Simulation summary

InGeSe3 in No. 162, 600 K / r²SCAN+rVV10 / median speed (heat carriers along the worst direction) 1.4 km/s / median lifetime (heat carriers along the worst direction) 28 ps
Mn2(AsO4)(OH) in No. 58 / r²SCAN+U / rms displacement along one axis at 0 K (Mn) 0.046 Å / rms displacement along one axis at 0 K (H) 0.142 Å / rms displacement along one axis at 0 K (As) 0.036 Å / rms displacement along one axis at 0 K (O) 0.062 Å
La3WN5 in No. 140 / r2SCAN meta-GGA (remark: has imaginary modes) / electronic permittivity 8.41 / refractive index 2.90 / birefringence 0.084 / reflectance below the gap 0.237 / electronic polarisability 24.2 Å³ per formula unit / highest polar longitudinal frequency 857 cm-1
CaGeWO6 in No. 163 / r2SCAN meta-GGA / formation energy -2.4 eV/atom
MnBO3 in No. 15, 600 K / r²SCAN+U / median free path (heat carriers) 8.9 nm / median speed (heat carriers) 4.0 km/s / median lifetime (heat carriers) 2.2 ps
BaSbO2Cl in Cmcm, electrons / HSE06+SOC / Seebeck coefficient at 600 K (doping 1e+18 per cm³) -636 μV/K / Seebeck coefficient at 600 K (doping 1e+19 per cm³) -438 μV/K / Seebeck coefficient at 600 K (doping 1e+20 per cm³) -243 μV/K / Seebeck coefficient at 600 K (doping 1e+21 per cm³) -69 μV/K
Ag3AsSe4 in I-42m / r²SCAN+rVV10 / formation energy -0.1 eV/atom
La2TiVS6 in P21/c / r²SCAN and PBEsol+U / strongest infrared line 176 cm-1 / strongest infrared line's intensity 1320 km/mol / total infrared intensity 10254 km/mol / highest polar longitudinal frequency 372 cm-1
BaCuCrSe3 in No. 11, 600 K / r2SCAN meta-GGA / lattice thermal conductivity 1.1 W/(m K) / isotopically pure lattice thermal conductivity 1.1 W/(m K) / lattice thermal conductivity in 100 nm grains 0.90 W/(m K) / lattice thermal diffusivity 0.64 mm²/s / isochoric heat capacity 1.75 MJ/(m³ K) / heat capacity weighted anharmonic linewidth percent of frequency 7.4
Sb2AsS2 in C2/m, electrons / r²SCAN+SOC (remark: The undoped crystal's own electrons and holes change the coefficient by 10 μV/K or more up to 10¹⁸ per cm³ at 600 K and up to 10¹⁹ at 900 K, and the second set's often at heavier doping and lower temperature too. Those values hang on the gap, and on giving electrons and holes the same relaxation time. r2SCAN usually makes a gap too narrow. HSE06 gives these bands a gap of 0.59 eV) / highest power factor over relaxation time (300 K) 10 ×10¹⁰ W/(m K² s) / highest power factor over relaxation time (600 K) 31 ×10¹⁰ W/(m K² s) / highest power factor over relaxation time (900 K) 54 ×10¹⁰ W/(m K² s)
HfSnSi2O7 in No. 5, holes / HSE06+SOC / highest power factor over relaxation time (300 K) 13 ×10¹⁰ W/(m K² s) / highest power factor over relaxation time (600 K) 26 ×10¹⁰ W/(m K² s) / highest power factor over relaxation time (900 K) 30 ×10¹⁰ W/(m K² s)
SrCaNF in No. 160 / r2SCAN meta-GGA / strongest infrared line 322 cm-1 / strongest infrared line's intensity 1909 km/mol / total infrared intensity 2694 km/mol / highest polar longitudinal frequency 542 cm-1
Cu2WSe4 in I-42m / HSE06+SOC / undoped Seebeck coefficient with scattering by density of states (900 K) 910 μV/K
BaZnAs2O7 in No. 14, electrons / r²SCAN+SOC / Seebeck coefficient at 600 K (doping 1e+18 per cm³) -481 μV/K / Seebeck coefficient at 600 K (doping 1e+19 per cm³) -286 μV/K / Seebeck coefficient at 600 K (doping 1e+20 per cm³) -116 μV/K
FePS in No. 14 / r2SCAN meta-GGA / vibrational free energy (50 K) 63 meV/atom / vibrational free energy (100 K) 62 meV/atom / vibrational free energy (200 K) 56 meV/atom / vibrational free energy (298 K) 43 meV/atom / vibrational free energy (600 K) -35 meV/atom / vibrational free energy (1000 K) -196 meV/atom
CrTeS4 in No. 10, 300 K / r²SCAN+rVV10 / median speed (heat carriers along the best direction) 2.7 km/s / median lifetime (heat carriers along the best direction) 14 ps
AuBe5 in No. 216 / r2SCAN meta-GGA (remark: without LO-TO splitting) / highest zone-center phonon frequency 825 cm-1
BaSrO2 in No. 166, 300 K / r2SCAN meta-GGA / frequency below which heat is carried in 100 nm grains (50%) 84 cm-1 / frequency below which heat is carried in 100 nm grains (90%) 302 cm-1
Sn4TeSe2S in No. 10, electrons / r²SCAN+SOC (remark: The undoped crystal's own electrons and holes change the coefficient by 10 μV/K or more up to 10²⁰ per cm³ at 300 K, up to 10²⁰ at 600 K and up to 10²⁰ at 900 K, and the second set's often at heavier doping and lower temperature too. Those values, of which some even have their sign reversed, hang on the overlap, and on giving electrons and holes the same relaxation time. r2SCAN can close a real gap. HSE06 gives these bands no gap) / Seebeck coefficient at 600 K (doping 1e+18 per cm³) -33 μV/K / Seebeck coefficient at 600 K (doping 1e+19 per cm³) -41 μV/K / Seebeck coefficient at 600 K (doping 1e+20 per cm³) -68 μV/K / Seebeck coefficient at 600 K (doping 1e+21 per cm³) -59 μV/K
Zn2SeS in P-4m2 / r2SCAN meta-GGA / strongest Raman line 205 cm-1 / strongest Raman line percent of area 63 / strongest Raman line efficiency 48 ×10⁻⁹ per cm per sr / total Raman efficiency 75 ×10⁻⁹ per cm per sr / mean electronic permittivity 5.91
TlScTe2 in No. 166 / r²SCAN+rVV10 / states at Fermi level with spin-orbit coupling 0.009 per eV per atom
Ge3O4 in No. 55, 600 K / r2SCAN meta-GGA / cubic forces at classical thermal displacements percent of harmonic 21 / four phonon percent of heat carrying phonons scattering 8 / tunnelling percent of conductivity 10
4H-BaMnO3, 300 K / r²SCAN+U / cubic forces at classical thermal displacements percent of harmonic 15 / four phonon percent of heat carrying phonons scattering 5 / tunnelling percent of conductivity 6
marcasite-type RuAs2 in No. 58 / r2SCAN meta-GGA / compliances at 0 K (S11) 3.77 1/TPa / compliances at 0 K (S22) 2.77 1/TPa / compliances at 0 K (S33) 4.39 1/TPa / compliances at 0 K (S12) -0.81 1/TPa / compliances at 0 K (S13) -1.39 1/TPa / compliances at 0 K (S23) -0.11 1/TPa